Computed values

Compound	Space group	Method	Hole effective mass (harmonic mean over directions) [m_e]
Ca2MgS3	Immm	DFT (r2SCAN)	0.542